Crystal, Symmetry, Case, Theory, Remark, Result
WRu₂Ir, No. 123, -, DFT-HSE06, doubtful: it includes the strain energy of another functional's geometry, energy of formation -0.22 eV per atom
Al2NP, P-4m2, -2.4% uniaxial strain along [100], DFT-PBEsol, -, volume 14.6 Å³ per atom
Mg₄P₂O, No. 139, -, DFT-HSE06, -, computed band gap 2.25 eV
MgAgI3, R-3, -, DFT-PBEsol, -, bulk modulus 14 GPa
ordered Li₀.₅K₀.₅AlS₂, No. 82, -, DFT-PBEsol, -, bulk modulus 33 GPa
BaZnInGa₂, No. 44, -, DFT-HSE06, -, computed band gap 0.00 eV
B₂Se₂ClF, No. 38, -, r²SCAN+D4, -, hole mass (harmonic mean over directions) 0.808 m_e; energy of mixing from BSeF and BSeCl in the Amm2 structure -1.967 meV/atom
Co₃CuAl₄, No. 123, -, DFT-HSE06, -, bulk modulus 176 GPa